compound	case	method	remark	²⁷Al C_Q [MHz]	atomic spin population (Voronoi partitioning) [electrons]
alpha-aluminum(III) oxide	Cu in an interstitial position (Cuᵢ), charge +3, spin 1, about S6 symmetry, nucleus: Al with 6 O at 1.80 to 2.11 Å, 2.85 Å from the atom with the most spin, mean of 6 alike	r2SCAN on HSE06 geometries	-	-2.87	-0.002
w-aluminium nitride	Al-site Si (Si_Al), charge 0, spin 1/2, about Cs symmetry, nucleus: Al with 4 N at 1.88 to 1.90 Å, 3.15 Å from the atom with the most spin	PBEsol on HSE06 geometries	this charge is never the stable one	-2.31	0.020